DFT results

formula	symmetry	functional	remark	enthalpy of mixing ΔH_mix from the C2/c end members MgGeO3 and ZnGeO3 [meV/atom]
MgZnGe2O6	No. 15	PBE+D3(BJ)	doubtful: it includes the strain energy of another functional's geometry	-5.684